Computed values

SnAg5 (R32), (10-10) plane strained biaxially by +3.6%
functional: vdW-DF-cx
density of states within about 0.2 eV of the Fermi level: 0.255 states/eV per atom
energy relative to the unstrained cell: 19.08 meV/atom
mean in-plane stress, positive in tension: 4.658 GPa

AlAs (aluminium arsenide), (111)-plane biaxial strain: +1%, cell clamped out of plane
functional: WC
calculated smallest direct gap: 1.652 eV
measured: unstrained AlAs (cubic, F-43m): smallest direct gap = 2.95 eV